Computed values

Q: What does HSE06+D3(BJ) give for a V_S–2F complex near the a-HfO2/monolayer WS2 interface (1.5 Å from interface 1 in monolayer WS2) (remark: one site in one model; one charge is only metastable; a nearby site is lower; a lower state of another sort isn't counted; includes a wider rearrangement of the stack; this method missed its lab check)?
A: The trap level E_t(-2/-3) measured from E_V of the WS2 monolayer is 2.43 eV.